DFT results

Calculations on Cl on O's site in amorphous Ga-Zn oxide (Ga:Zn = 1:1) (at an O site originally bonded to Ga at 1.83 Å, Ga at 1.88 Å, Zn at 1.99 Å) with DD-PBE0 (remark: a learned potential made the glass; not checked against measurements; one site in one model; includes a lasting rearrangement of the glass) yield a Fermi level, counted upwards from the conduction band minimum, at which the ion takes two electrons and parts into a neutral O vacancy and a distant ion (charge +1) of -0.07 eV.

Calculations on CH₂ on Ru(0001) with 1.9 preadsorbed MeCp ligands per nm² (surface cell area 1.59 nm²) with r2SCAN+rVV10//rev-vdW-DF2 (remark: the same calculation in rev-vdW-DF2 missed its lab check on clean surfaces; the clean surface's cell may differ in width) yield a change in adsorption energy relative to the clean surface (positive = weaker binding) of 0.12 eV.

With DD-PBE0 on HSE06 geometries, we obtain for the In–H complex (In_Hf–Hᵢ) in monoclinic hafnium oxide in P2₁/c, No. 14 (charge -1, spin 1/2, about C1 symmetry, nucleus: O with 4 Hf at 2.12 to 2.28 Å, 2.14 Å from the atom with the most spin) (remark: this charge is never the stable one; the sign means little, as η is near 1) a ¹⁷O CQ of -0.36 MHz.

Calculations on a substitutional Ru impurity (Ru_Ge) in diamond-cubic germanium (at the measured lattice, charge -1, spin 1/2, about C3v symmetry, nucleus: Ge with 1 Ru at 2.37 Å and 3 Ge at 2.45 Å, 2.37 Å from the atom with the most spin) with DD-PBE0 on HSE06 geometries (remark: sensitive to the k-mesh) yield a local spin population from Voronoi analysis of 0.076 electrons.

Calculations on a freestanding 0.39-nm-thick (111)-oriented thin film of HfN (hafnium nitride) in Fm-3m, No. 225 (3 atomic layers, Hf-terminated on both sides, T = 300 K, transport along [1-21]) with DFT-r2SCAN (remark: not checked against measurements; magnetic here, unlike the bulk, perhaps spuriously) yield a width-normalised ballistic conductance for a chemical potential shift of -0.2 eV of 4.83 G₀/nm, a width-normalised ballistic conductance for a chemical potential shift of -0.1 eV of 4.82 G₀/nm, a width-normalised ballistic conductance for a chemical potential shift of +0.1 eV of 5.24 G₀/nm and a width-normalised ballistic conductance for a chemical potential shift of +0.2 eV of 5.40 G₀/nm.

Calculations on an O atom (bonded to 3 Ga at 1.86 to 1.87 Å) in Ga-Zn-O in the amorphous phase (Ga:Zn at. ratio 5:1) (sample 8, generated by quenching, no defect introduced) with DFT-r2SCAN (remark: such values missed their lab check; a learned potential made the glass) yield a C_Q (e²qQ/h) of ¹⁷O of 5.18 MHz and an electric field gradient asymmetry parameter of 0.25.

With DD-PBE0 on HSE06 geometries, we obtain for Ca on Y's site next to interstitial H in cubic Y2O3 in Ia-3 (charge -1, spin 1/2, on the Y site with 6 O at a mean 2.28 Å, about C1 symmetry, nucleus: O with 4 Y at 2.26 to 2.31 Å and 1 H at 2.51 Å, 2.51 Å from the atom with the most spin) (remark: this charge is never the stable one) an a_iso(¹⁷O) of -15.2 MHz, an anisotropic part b of the ¹⁷O hyperfine interaction (A∥ = a_iso + 2b) of -8.54 MHz, a ¹⁷O CQ of -0.86 MHz and a local spin population from Voronoi analysis of 0.048 electrons.

Calculations on interstitial O in a non-crystalline In-Ga-Zn mixed oxide (In:Ga:Zn = 1:3:2 by moles of metal) (at a site where it rests at charge 0 as a peroxide ion, with O bonded to Ga at 1.94 Å, Ga at 2.12 Å, and O bonded to Zn at 2.02 Å, Ga at 2.16 Å, Zn at 2.19 Å) with DFT-HSE06 (remark: a learned potential made the glass; not checked against measurements, and a related check on crystals missed; one site in one model) yield a charge-state transition level (2-/0) referenced to the VBM of 1.06 eV.